Calculated properties

r2SCAN+rVV10 run on AgCuZnAlSe4 (I-4) finished: Young's modulus E = 43 GPa
r2SCAN run on monoclinic TaZr3O3NS4 (P21) finished: E_form = -2.37 eV/atom
strained cells' levels (r2SCAN, without spin-orbit coupling) run on Sr2CuBi (Fm-3m), temperature: 300, bands: hse06, carriers: electrons, doping: 19 finished: conduction-band deformation potential = 3.1 eV
HSE06 run on orthorhombic PbZnRbCs (Pnma) finished: volume = 44.0 Å3/atom
r2SCAN run on (0001) hexagonal HgTi5B8 surface (P-6m2) finished: E_surf = 1.78 J m-2
strained cells' levels (r2SCAN, without spin-orbit coupling) run on HgBe2Te3 (Fdd2), temperature: 900, bands: hse06, carriers: holes, doping: 19 finished: hole deformation potential = 2.0 eV
r2SCAN run on orthorhombic Al3Hf2 (Fdd2) finished: E_form = -0.48 eV/atom
r2SCAN run on trigonal Al4Hf4NaC7 (P-3m1) finished: E_form = -0.61 eV/atom
strained cells' stresses (r2SCAN+U) run on tetragonal CuTlO (I-4m2), temperature: 300, bands: hse06, carriers: holes, doping: 19 finished: longitudinal modulus used as AMSET input = 45 GPa
r2SCAN run on Fe4Pd3Au (I4/mmm), (101) surface finished: E_surf = 1.68 J m-2
r2SCAN run on hexagonal V2SiAs (P-6m2) finished: Fermi velocity (RMS average) = 2.29 10⁵ m/s
r2SCAN run on AgZn2AlO4 (I-42m), (112) surface finished: E_surf = 1.19 J m-2
MPB, on r2SCAN with the gap of HSE06 run on ZnBeSi2N4 (I-4) finished: shortest anomalous-dispersion wavelength λ_min of a waveguide = 510 nm
r2SCAN run on Zn3SiAs2Se2 (P-4m2), (001) surface finished: E_surf = 0.62 J m-2
r2SCAN, with independent particles run on orthorhombic Re3Mo4W5C12 (Amm2), gap: HSE06 finished: thickness for OD 3 at 193 nm = 44 nm, optical constant n of the film at a wavelength of 193 nm = 2.93, Im(ñ) of the film at 193 nm = 2.30
r2SCAN run on tetragonal Al3Ga6Cu4Ni2 (P4/mmm) finished: E_form = -0.25 eV/atom
r2SCAN run on tetragonal Nb2InO4F2 (I41/amd) finished: maximum magnetic moment on an individual atom = 0.26 μB, saturation magnetization = 0.08 T, modulus of the electron spin polarization P(EF) = 99 %, ferromagnetic stabilization energy relative to the lowest competing magnetic order = 15 meV per magnetic atom
r2SCAN run on cubic Ir3ScB (Pm-3m) finished: G = 132 GPa, Young's modulus E = 338 GPa
AMSET without the carriers' screening of phonons (r2SCAN's bands fitted to HSE06's, with spin-orbit coupling) run on monoclinic Ni3Cd2O8 (C2/m), temperature: 600, bands: hse06, carriers: holes, doping: 19 finished: AMSET hole drift mobility at T = 600 K = 2 cm² V⁻¹ s⁻¹, μh (AMSET, 600 K, second-best axis) = 3 cm² V⁻¹ s⁻¹, fraction of hole scattering due to polar phonons in the pure crystal at 600 K = 96 %, polar optical phonon scattering rate of holes in the pure crystal at 600 K = 197.6 per ps, μp from AMSET at 600 K and 10¹⁹ holes/cm³ = 2 cm² V⁻¹ s⁻¹, σ (p = 10¹⁹ cm⁻³, 600 K, AMSET) = 3 S/cm
r2SCAN, for one domain at 0 K run on low quartz (SiO2) finished: absolute value of the piezoelectric charge constant d33 along the c axis = 0.0 pC/N
r2SCAN run on hexagonal AlLuO3 (P63/mmc) finished: E_form = -3.53 eV/atom
r2SCAN run on monoclinic Rh5CsS8 (C2/m) finished: total magnetic moment per atom = 0.00 μB per atom
PBEsol run on (10-17) rhombohedral MoB2 surface (R-3m) finished: WF = 4.85 eV
r2SCAN run on LaScO3 (R3c) (remark: without LO-TO splitting) finished: top zone-centre optical mode = 693 cm-1